F4̄3m AlAs(110) on a Fd3̄m ZnGa₂O₄(100) substrate, fit 2
functional: r2SCAN+rVV10
ideal work of separation (W_sep): 2.44 J/m²
minimum interfacial distance: 1.79 Å
dipole potential step across the interface: -0.0776 eV

Tl2ZrO3 (space group P21/m)
functional: r2SCAN+rVV10
r2SCAN+rVV10 work of adhesion Wad with Al(111): 0.33 J/m²
γ_int with Al(111) (r²SCAN+rVV10): 0.94 J/m²
wetting ratio Wad/2γ with Al(111) (r²SCAN+rVV10): 0.15

monolayer MoSeTe stacked on monolayer PtS₂
functional: r2SCAN+rVV10
binding energy Eb: 16.0 meV/Å²
interlayer distance: 3.65 Å
interlayer dipole step: -0.171 eV

Fm3̄m Ag(111) on a Pmn2₁ Ag₃AsS₄(010) substrate
functional: r2SCAN+rVV10
minimum interfacial distance: 2.47 Å
dipole potential step across the interface: -0.605 eV

Ru(0001) on Zr-ended CaZrO3(010) (orthorhombic perovskite structure)
functional: r2SCAN+rVV10
interfacial distance: 1.80 Å

Pnnm CuSe₂(010) on a P4₂/mnm SnO₂(101) substrate
functional: r2SCAN+rVV10
remark: this method failed a lab check: work of separation
ideal work of separation (W_sep): 0.491 J/m²

Fm3̄m Pt(111) on a P6₃/mmc MoS₂(0001) substrate
functional: r2SCAN+rVV10
minimum interfacial distance: 2.44 Å
dipole potential step across the interface: 0.761 eV

ScSi contact to AlSb(001)
functional: r²SCAN
interfacial energy σ: 0.206 J/m²